{"formula": "substitutional Yb on the Ga site at the 180° domain wall lying in the (21-30) plane of wurtzite GaN", "case": "IDB*, kink density 1 per 2.5 cells, wall displacement via kink migration, charge 0, wall coverage one defect per 87 Å²", "xc": "r2SCAN on r2SCAN+rVV10 geometries", "remark": "not checked against measurements", "activation energy for the domain wall to step through the defect (easier direction) [eV]": 0.874, "barrier to the wall stepping through the defect in the less favorable direction [eV]": 0.886, "highest overall energy barrier for domain-wall motion past the defect in the easier direction [eV]": 1.242, "overall DW propagation barrier across the defect site (harder direction) [eV]": 1.312, "barrier to domain-wall motion in the defect-free reference, same wall area [eV]": 1.135}
{"formula": "amorphous In-Ga-Zn oxide (In:Ga:Zn = 1:1:2)", "case": "O atom (bonded to 1 In, 1 Ga and 2 Zn at 1.87 to 2.31 Å), defect-free, quenched sample 8", "xc": "r2SCAN with semicore states", "remark": "such values missed their lab check; a learned potential made the glass", "C_Q(¹⁷O) [MHz]": 3.53}
{"formula": "adsorbed RuCl2 on the mixed Ru/Si-terminated (110) surface of CsCl-type RuSi with a precoverage of 14.4 Si atoms per nm²", "case": "periodic surface cell of 0.97 square nanometres", "xc": "rev-vdW-DF2", "remark": "the surface itself rearranges; an adsorbed state may be short-lived", "Bader net charge Q_ads [e]": -1.77, "ΔΦ_ads [eV]": 1.16, "harmonic ν_max of the adsorbate [cm⁻¹]": 349}
{"formula": "HfF4 (100) surface", "case": "reaction Hf* + 4 F* + 3 iPrOH(g) → Hf vacancy + HfF(OiPr)3(g) + 3 HF(g) at a top Hf atom (originally bonded to 6 F), in-plane supercell area: 1.52 nm2", "xc": "r2SCAN+rVV10", "remark": "this method missed its lab check on which materials etch", "overall reaction energy, normalised to the number of atoms removed [eV]": 4.87}
{"formula": "Mn-doped 3C-SiC (F-43m) with 3.12% of the Si sites substituted (1.5×10²¹ cm⁻³)", "case": "neutral dopants in a periodic supercell, undoped r2SCAN lattice parameters, without SOC", "xc": "HSE06 on r2SCAN geometries", "remark": "not checked against measurements", "theoretical Ē(second-lowest majority-spin Mn d gap level) − E_VBM [eV]": 1.86, "theoretical bottom of the second-lowest majority-spin Mn d level in the gap (above the valence band edge) [eV]": 1.86, "theoretical top of the second-lowest majority-spin Mn d level in the gap (above the valence band edge) [eV]": 1.86, "occupancy of the next-to-lowest majority-spin Mn d level within the gap [%]": 0.0, "share on Mn of the second-lowest majority-spin Mn d level in the gap [%]": 38}
{"formula": "α-Al2O3", "case": "Cu_i-C_O associate, charge +1, spin 1, about C1 symmetry, nucleus: Cu with 1 C at 1.89 Å, 5 O at 1.98 to 2.11 Å and 2 Al at 2.21 to 2.27 Å, part of the defect, 1.89 Å from the atom with the most spin", "xc": "r2SCAN on HSE06 geometries", "remark": "not checked against measurements", "copper-63 quadrupolar coupling constant [MHz]": -50.3}
{"formula": "Mo(110)-(2×1) with 0.5 ML of O in threefold hollow sites", "case": "C atom (in C13H17HfO; bonded to 3 C and Hf; one of 2 alike) of reacted Hf(MeCp)2Me(OMe) (split into C13H17HfO (on Mo and O) and CH3 (on Mo)), surface coverage 0.55 nm⁻²", "xc": "r2SCAN on r2SCAN+rVV10 geometries", "remark": "other products may be lower", "Bader effective charge of carbon in the ground state [e]": -0.16, "q_Bader(C) with the core hole (hole charge included) [e]": -1.24, "increase in the adsorbate's Bader electron population with the core hole (an overestimate of the charge transfer)": 0.59}
{"formula": "intermediate in the aqueous cleavage of the Si-C bond of Si(OH)3-CF3 (a cluster model of a low-k film, as made or after a plasma) by HF2⁻", "case": "3 further explicit waters, etchant at 1 mol/L, associative path; at this point: adduct", "xc": "ωB97M-V/SMD//B3LYP-D4", "bond order (Wiberg) of the Si–C linkage to the departing fragment": 0.59, "IAO charge on the central Si atom [e]": 1.78, "leaving-carbon IAO charge [e]": 0.54, "Si-F Wiberg bond order (new bond)": 0.45}
{"formula": "amorphous Ga-Zn mixed oxide with a molar Ga-to-Zn ratio of 5:1", "case": "Ga atom (bonded to 5 O; 3.15 Å from the defect) at an O vacancy (charge +2; the missing O was bonded to 3 Ga; nearest metals Ga at 1.8 Å, Ga at 2.0 Å, Ga at 2.4 Å, Ga at 3.2 Å and Ga at 3.2 Å)", "xc": "r²SCAN", "remark": "such values missed their lab check; a learned potential made the glass", "C_Q(⁷¹Ga) [MHz]": -14.5, "η (EFG)": 0.88}
{"formula": "hydroxylated (101) face of α-cristobalite SiO2 with 4.9 OH nm⁻² present as single silanols", "case": "band of the antisymmetric deformation of CH3 bonded to Si (6 modes per cell) at the reacting site before the step O-SiMe3* + ZrCl4 → O-ZrCl3* + SiMe3Cl (earlier: SiMe3(NMe2) binds at O-H and loses NMe2 as HNMe2), slab model with a cell area of 1.6 nm²", "xc": "PBEsol", "remark": "such values missed their lab check in r2SCAN+rVV10", "intensity-weighted band center in the harmonic approximation [cm⁻¹]": 1388}
{"formula": "diffusion of the interstitial O along the Σ7 (321)[-111] symmetric tilt grain boundary in CsCl-type NiAl", "xc": "PBEsol", "remark": "not checked against measurements; some host atoms leave their sites in the lowest form", "ΔE_seg (reference: same defect in bulk NiAl, negative = segregation favored) [eV]": -1.33}
{"formula": "reactant complex (RC) for the ligand-exchange reaction MoBr4 + BCl3 → MoBr3Cl + BBrCl2 in the gas phase", "case": "triplet state", "xc": "r2SCAN-D4//ωB97X-D3(BJ)", "remark": "not checked against measurements", "enthalpy at 298 K with respect to the infinitely separated reactants [kJ/mol]": -7.2}
{"formula": "otherwise hydrogen-covered germanium (001)-(2×1) surface", "case": "reaction Ga(C2H5)2* → GaH(C2H5)* + C2H4(g) (β-hydride elimination; the group's β H atom goes to the Ga atom that bore the alkyl) at the two atoms of one dimer (Ge-Ga(C2H5)2 and Ge-H), 2.56 nm² simulation cell", "xc": "transition-state theory on rev-vdW-DF2//r2SCAN+rVV10", "remark": "not checked against measurements; the products lie above the transition state", "log10 of the rate constant in s⁻¹ at 300 °C": 2.1, "log10 of the rate constant in s⁻¹ at 400 °C": 3.7, "log10 of the rate constant in s⁻¹ at 500 °C": 4.9}
{"formula": "ZrN", "sg": "Fm-3m, no. 225", "case": "P at a vacancy trap on the Zr sublattice, P neighboring 1 N, incl. Zr vacancy formation, μ_P from P2(g), μ_Zr from pure Zr", "xc": "RPBE on rescaled r2SCAN geometries", "remark": "not checked against measurements", "solution energy without ZPE correction [eV]": 4.73, "solution energy including r2SCAN zero-point energy [eV]": 4.77}
{"formula": "Al4Sb3As", "sg": "P-43m, no. 215", "case": "B_Sb, alloy with an ordered atomic arrangement", "xc": "DD-RSH-CAM", "remark": "not converged with the cell's size", "ZPL (e⁻ capture at q = -1) [eV]": 1.08, "Franck–Condon shift for electron capture at charge -1 [eV]": 0.28, "avg. phonon energy (e⁻ capture at q = -1) [meV]": 33, "Huang–Rhys factor (lower bound) for electron capture in the -1 charge state": 8.7, "classical CC-diagram barrier to nonradiative electron trapping by a defect of charge -1 [eV]": 0.56, "free-to-bound emission peak (radiative electron capture, initial q = -1) [eV]": 0.80}
{"formula": "the reaction Hf(MeCp)* → Hf* + (MeCp)* on Hf/N-terminated HfN(100)", "xc": "harmonic transition-state theory on RPBE//rev-vdW-DF2", "remark": "DFT didn't follow the whole path", "base-10 logarithm of the forward reaction rate constant in s⁻¹ at 200 °C": -8.4, "base-10 logarithm of the forward reaction rate constant in s⁻¹ at 300 °C": -4.8, "base-10 logarithm of the forward reaction rate constant in s⁻¹ at 400 °C": -2.2, "log10 of the backward rate constant in site⁻¹ s⁻¹ at 300 °C and unit coverages": 10.4}